First-principles data

* Ir (space group Fm-3m), cleavage through a sheet of interstitial H in the (111) plane, 15.63 H per nm² or 1 per primitive cell of the plane, neutral cell, cut between atomic planes 2.22 Å apart: RPBE on rescaled r2SCAN geometries change in the relaxed work of separation per H atom (its segregation energy from the crystal to the new surface, negative if it embrittles) -1.37 eV, relative change in the relaxed work of separation (from the pure crystal's) -80.4 %